Simulation summary

| crystal | space group | theory | b-axis refractive index at 589 nm | n(589 nm) at 25° from the a axis | principal refractive index at 589 nm (axis inclined 44° to c) |
|---|---|---|---|---|---|
| NaTl₂GaBr₄ | P2/m | r2SCAN+rVV10 shifted to the HSE06 gap | 2.34 | 2.34 | 2.37 |